* α-cristobalite SiO2(101) surface with 4.9 single silanol groups per nm², band of the symmetric C-H stretch of CH2 bonded to C and Si (one mode per cell) at the reacting site after the step O-H* + Si(nPr)(OMe)3 → O-Si(nPr)(OMe)2* + MeOH, A_cell = 1.6 nm²: r²SCAN+rVV10 (remark: not checked against measurements; the product may have lower forms) surface-normal component of the infrared intensity per cell 4.1 km/mol
* Si(111) with 100% of its topmost atoms present as Si–H (one H each), band of the rock of CH3 bonded to Si (mixed with the antisymmetric Si-C stretch of CH3 bonded to Si; the 3rd highest in wavenumber of 3 such; 3 modes per cell) at the reacting site after the step Si-H* + SiMe3(NMe2) → Si-SiMe3* + HNMe2, A_cell = 1.2 nm²: r²SCAN+rVV10 (remark: not checked against measurements; this method's intensities are noisy on Si and Ge, and weak ones by twofold or more; the product may have lower forms) surface-normal component of the infrared intensity per cell 0.2 km/mol